Computed values

According to DFT (r2SCAN), monoclinic Ag3VO4 (temperature: 900, carriers: electrons, doping: 19) has an n-type power factor anisotropy at 900 K (AMSET, best-axis peak over worst-axis value at the same doping) of 1.9, a ZT at optimal n-type doping (T = 900 K, assumed κ_L) of 0.39, an electron deformation potential of 2.8 eV, an AMSET input high-frequency relative permittivity of 5.7, a static dielectric constant ε_s (AMSET input) of 10.4 and an effective polar-optical-phonon (POP) energy of 28 meV. At the DFT (r2SCAN) level, Ga4Se3S (P6_3mc) (temperature: 900, carriers: electrons, doping: 19) shows an n-type power factor anisotropy at 900 K (AMSET, best-axis peak over worst-axis value at the same doping) of 6.3, a ZT at optimal n-type doping (T = 900 K, assumed κ_L) of 1.32, an electron deformation potential of 3.6 eV and an AMSET input high-frequency relative permittivity of 6.6. At the DFT (r2SCAN) level, Mg4CdSe5 (P3m1) (temperature: 900, carriers: electrons, doping: 19) shows an n-type power factor anisotropy at 900 K (AMSET, best-axis peak over worst-axis value at the same doping) of 234.5, a ZT at optimal n-type doping (T = 900 K, assumed κ_L) of 0.15, an electron deformation potential of 3.0 eV, an AMSET input high-frequency relative permittivity of 4.6, a static dielectric constant ε_s (AMSET input) of 7.3 and an effective polar-optical-phonon (POP) energy of 37 meV.